DFT results

Compound & Symmetry & Case & Functional & Surface formation energy [J m-2] \\
\hline
CuYTe₂ & P3̄m1 & (0001) surface plane & r2SCAN+rVV10 & 0.14 \\
CaYGaGeO6 & P21 & (10-2) surface & r2SCAN+rVV10 & 1.84 \\
FeCo2B3 & Pnma & (100) surface & r²SCAN & 2.89 \\
GaCu₂Ca₂ & Immm & (1 1 2) surface plane & r²SCAN & 0.89 \\